* Cs2O8V3 (P4bm, No. 100): r2SCAN (remark: the magnetic order is undecided) net spin moment 0.08 μB per atom
* niccolite (AsNi), (11-24) facet, non-spin-polarized: r2SCAN γ_surf 1.03 J m⁻²
* MgZn3O4 (Cm): r2SCAN formation energy from the elements -1.95 eV per atom
* Cu2NiO5Si (C2/m, No. 12): r²SCAN+U modulus of rigidity (G) 52 GPa, Young's modulus 137 GPa
* Fe6O13Sr4 (Iba2, No. 45): r²SCAN+U modulus of rigidity (G) 58 GPa, Young's modulus 151 GPa
* Ni3Ti7 (P6_3mc, No. 186): r2SCAN mass per unit volume 5.46 g/cm^3, energy relative to the most stable decomposition products 60 meV per atom, atomization energy per atom 4.87 eV per atom, Fermi-level density of states 1.09 per eV per atom [observed: Ni3Ti7 (amorphous): density 5.54 g/cm³]
* Cu4MnSe4 (R-3m, No. 166): r2SCAN bulk modulus 31 GPa
* Al4C4Si (Pnma, No. 62): r²SCAN+rVV10 mass per unit volume 3.05 g/cm^3, energy relative to the most stable decomposition products 33 meV per atom, atomization energy per atom 5.84 eV per atom [observed: Al4C4Si (hexagonal, P63mc): density 3.03 g/cm³]
* PbSiTe3 (P-31m, No. 162): r²SCAN+rVV10 (remark: the crystal is unstable) energy release (−ΔE) on reactive uptake of O2 9.14 eV per molecule
* (21-31)-oriented F5P surface (P6_3/mmc, No. 194): r²SCAN+rVV10 γ_surf 0.12 J m⁻²
* (001)-oriented GeTe2 surface (I-42d, No. 122): r²SCAN+rVV10 γ_surf 0.38 J m⁻²
* chalcopyrite BCuSe2: HSE06 calculated band gap 2.39 eV